compound	space group	system	theory	result
ZrIrCoAl	F$\bar{4}$3m	+2.4% (001) biaxial strain	MACE-MPA-0 (machine-learned potential)	lowest optical phonon frequency at Γ (imaginary shown as negative) 142.4 cm-1
Cu$_3$Ir$_4$Sn$_2$	P$\bar{3}$m1	-	HISS	computed bandgap energy 0.0 eV